{"formula": "hydroxyl-covered monoclinic HfO₂(1̄11) with OH densities of 2.3 nm⁻² (terminal) and 2.3 nm⁻² (bridging)", "case": "surface Hf atom (bonded to 6 O, and to N of the adsorbate; 1.5 Å below the adsorbate-free surface's top heavy atom) beside intact adsorbed ZrCp(NMe2)3, areal coverage of 0.76 per square nanometer", "xc": "HSE06 ΔSCF on r²SCAN+rVV10 geometries", "remark": "its lab check passed, but had no case like this; less sure for a transition metal in a compound", "core-level Hf 4f7/2 binding-energy shift (relative to the substrate's own line) [eV]": 0.12}